First-principles data

We ran PBE on Mg2CdZnO4 in P3m1 and found that its hole mass (harmonic mean over directions) is 1.108 m_e.
We ran optB88-vdW on a freestanding sheet of PtSnZr2S8 in C2/m (1L nanosheet) (remark: doubtful) and found that its hole mass (harmonic mean over directions) is 0.600 m_e.
We ran PBE+U on TiZrSrBaO6 in F-43m (remark: doubtful) and found that its hole mass (harmonic mean over directions) is 1.236 m_e.
We ran PBE on SnZrHf2O8 in Pm (remark: doubtful) and found that its hole mass (harmonic mean over directions) is 1.487 m_e.
When Ge3Sb2Se3Te3 in Cm is calculated with r2SCAN, the hole mass (harmonic mean over directions) is 0.223 m_e.
We ran SCAN on a sheet of Ga2TeSe in P63mc (2 layers) and found that its hole mass (harmonic mean over directions) is 0.199 m_e.
We ran PBEsol on Li16Nb2P8O in R-3 and found that its hole mass (harmonic mean over directions) is 1.181 m_e.
We ran r2SCAN on Mg6Sb3As in R-3m and found that its hole mass (harmonic mean over directions) is 0.388 m_e.